{"formula": "reaction Cu(dmap)2* → Cu(dmap)* + dmap* on Al-terminated θ-CuAl2(001) precovered with 10.9 O per nm²", "case": "1.83 nm² cell, dmap: 1-dimethylamino-2-propoxide", "xc": "harmonic transition-state theory on r²SCAN+rVV10//rev-vdW-DF2", "remark": "the same calculation in rev-vdW-DF2 missed its lab check on clean surfaces' barriers; the layer has a lower arrangement that the search missed; the surface itself rearranges; the layer rearranges into a higher form than its reference, and a lower one may exist", "log10(reaction probability per collision from the gas) at 300 °C, site blocking by the layer ignored": 0.0}
{"formula": "CaIn₄Ni", "sg": "Cmcm", "xc": "r2SCAN", "remark": "not checked against measurements", "λ": 0.309, "transport electron-phonon coupling constant λtr along a": 0.296, "b-axis transport EPC constant": 0.319, "transport electron-phonon coupling constant λtr along c": 0.325, "Allen-Dynes logarithmic average phonon frequency [meV]": 10.6}
{"formula": "Si0.5Ge0.5(100)-(2×1), with one Cl on each dimer atom", "case": "C atom (in CH3; bonded to 3 H, and to Si of the surface) of reacted AlMe3 (split into C2H6AlCl (with Cl from the slab, on Cl) and CH3 (on Si)), coverage 0.82 per nm²", "xc": "PBEsol ΔSCF on r²SCAN+rVV10 geometries", "remark": "not checked against measurements; one random arrangement of the alloy; other products may be lower", "C 1s core-electron binding energy shift (ΔCEBE) relative to C attached to 3 H and Al in an isolated Al(CH3)3 molecule [eV]": -0.38}
{"formula": "single Re atom on freestanding monolayer 1H-MoTe₂ with an O_Te substitutional defect in the upper face", "case": "at the transition state for crossing the sheet", "xc": "r²SCAN+rVV10", "energy required to deform the sheet [eV]": 5.18}